First-principles data

4H-SiC (P63mc) with Pb on 6.25% of the Si sites (3.0×10²¹ cm⁻³) (periodic array of neutral dopants, site beside 4 C (hexagonal), at the undoped r2SCAN lattice, site symmetry 3m, no spin-orbit coupling) was studied in DFT (r2SCAN) (remark: not checked against measurements; another form is close in energy, and other methods may prefer it), where its ΔE of the lowest split CBM level (doped minus undoped) equals -0.140 eV, its spectral weight of the lowest level of the split conduction band edge equals 22 %, its change in energy on doping of the second-lowest level arising from the conduction band edge splitting equals 0.083 eV, its spectral weight of the first excited sublevel of the split conduction band minimum (CBM) equals 31 %, its ΔE on doping (3rd-lowest sublevel of the split CB edge) equals 0.407 eV and its spectral weight of the third-lowest CBM-derived level equals 29 %.

2H-stacked MoS$_2$ (P63/mmc) in which technetium substitutes for 4.17% of the molybdenum atoms (impurity density 7.7×10²⁰ cm⁻³) (bulk layered host, neutral dopants in periodic supercell geometry, lattice held at undoped r2SCAN+rVV10 values, site sym. mm2, w/o SOC) was studied in TASK on r2SCAN+rVV10 geometries (remark: not checked against measurements; another form is close in energy, and other methods may prefer it), where its ΔE on doping (lowest sublevel of the split CB edge, majority spin) equals -0.167 eV, its spectral weight carried by the lowest component of the split majority-spin conduction band edge equals 10 %, its change in energy on doping of the second-lowest component of the split majority-spin conduction band edge equals 0.007 eV and its share of spectral weight in the second-lowest sublevel of the split CBM, majority spin equals 73 %.

BP (F-43m) with Mg on 3.12% of the B sites (1.3×10²¹ cm⁻³) (periodic array of neutral dopants, at the undoped r2SCAN lattice, no spin-orbit coupling) was studied in TASK on r2SCAN geometries (remark: not checked against measurements), where its ΔE of the lowest split CBM level (doped minus undoped) equals 0.086 eV, its spectral weight of the lowest level of the split conduction band edge equals 81 %, its change in energy on doping of the second-lowest level arising from the conduction band edge splitting equals 0.264 eV and its spectral weight of the first excited sublevel of the split conduction band minimum (CBM) equals 12 %.

Within TASK on r2SCAN+rVV10 geometries, 2H-stacked MoTe$_2$ (P63/mmc) in which nitrogen substitutes for 2.08% of the tellurium atoms (impurity density 5.4×10²⁰ cm⁻³) (bulk layered material, ordered neutral dopants, lattice constants fixed at pristine r2SCAN+rVV10 values, SOC neglected) (remark: not checked against measurements; its carriers are neither clearly free nor bound) is found to have a ΔE on doping of the lowest split CBM level (minority spin) of -0.029 eV, a spectral weight of the lowest level of the split conduction band edge (minority spin) of 16 %, an energy shift on doping of the second-lowest component of the split conduction band minimum in the minority-spin channel of 0.087 eV and a minority-spin spectral weight of the second-lowest level of the split conduction band edge of 64 %.

Within LAK on r2SCAN geometries, GaN:F (P6₃mc) with [F] = 6.1×10²⁰ cm⁻³ (1.39% of N sites) (periodic array of neutral dopants, undoped r2SCAN lattice, site symmetry m, no SOC) (remark: not checked against measurements; another form is close in energy, and other methods may prefer it) is found to have a ΔE of the lowest split CBM level (doped minus undoped) of -1.496 eV, a spectral weight of the lowest level of the split conduction band edge of 14 %, a change in energy on doping of the second-lowest level arising from the conduction band edge splitting of 0.161 eV and a spectral weight of the first excited sublevel of the split conduction band minimum (CBM) of 84 %.

R3m InGaZnO$_4$ with 11.1% of the In atoms replaced by Te (1.4×10²¹ cm⁻³) (Ga/Zn layer-ordered crystal, periodic neutral dopants on C$_s$ sites, pristine r2SCAN cell, no SOC) was studied in LAK on r2SCAN geometries (remark: not checked against measurements; another form is close in energy, and other methods may prefer it), where its ΔE of the lowest split CBM level (doped minus undoped) equals -1.490 eV, its spectral weight of the lowest level of the split conduction band edge equals 25 %, its change in energy on doping of the second-lowest level arising from the conduction band edge splitting equals 0.334 eV and its spectral weight of the first excited sublevel of the split conduction band minimum (CBM) equals 71 %.

GaAlAs2 (P-4m2) with Cd on 12.5% of the Ga sites (1.4×10²¹ cm⁻³) (ordered alloy, periodic array of neutral dopants, at the undoped r2SCAN lattice, no spin-orbit coupling) was studied in HSE06 on r2SCAN geometries (remark: not checked against measurements), where its ΔE of the lowest split CBM level (doped minus undoped) equals 0.054 eV, its spectral weight of the lowest level of the split conduction band edge equals 49 %, its change in energy on doping of the second-lowest level arising from the conduction band edge splitting equals 0.347 eV and its spectral weight of the first excited sublevel of the split conduction band minimum (CBM) equals 41 %.

Within TASK on r2SCAN geometries, 4H-SiC (P63mc) with Mg on 1.56% of the C sites (7.6×10²⁰ cm⁻³) (periodic array of neutral dopants, site beside 4 Si (hexagonal), at the undoped r2SCAN lattice, site symmetry m, no spin-orbit coupling) (remark: not checked against measurements; another form is close in energy, and other methods may prefer it) is found to have a ΔE on doping of the lowest split CBM level (minority spin) of -1.564 eV, a spectral weight of the lowest level of the split conduction band edge (minority spin) of 9 %, an energy shift on doping of the second-lowest component of the split conduction band minimum in the minority-spin channel of 0.037 eV, a minority-spin spectral weight of the second-lowest level of the split conduction band edge of 58 %, a doping shift of the third-lowest level of the split conduction-band edge in the minority-spin channel of 0.229 eV and a minority-spin spectral weight of the third-lowest split conduction-band-edge level of 7 %.